With GGA-PBEsol, we obtain for the band of the O-H stretch of OH bonded to Al (one mode per cell) at the reacting site after the step O-H* + MoO2Cl2 → O-MoO2Cl* + HCl on AlN(10-10) passivated with one OH group on every outermost Al and one H atom on every outermost N (slab model with a cell area of 0.9 nm²) (remark: the product may have lower forms) a mean length of the stretching bonds of 0.971 Å.

Calculations on an O atom (of a hydroxyl; neighbours In at 2.20 Å (which has 5 O), In at 2.22 Å (5 O), In at 2.40 Å (6 O); H at 1.003 Å; 1.0 Å from the defect) at interstitial H (charge +1; as a hydroxyl; nearest metals In at 2.6 Å, Ga at 2.7 Å, In at 2.7 Å, In at 2.8 Å and In at 2.8 Å) in amorphous mixed oxide of indium, gallium and zinc in the atomic proportions 3:1:1 with LAK on r2SCAN geometries (remark: such values missed their lab check; a learned potential made the glass; the sign means little, as η is near 1) yield a quadrupole coupling C_Q of ¹⁷O of -3.65 MHz and a field-gradient asymmetry η of 0.87.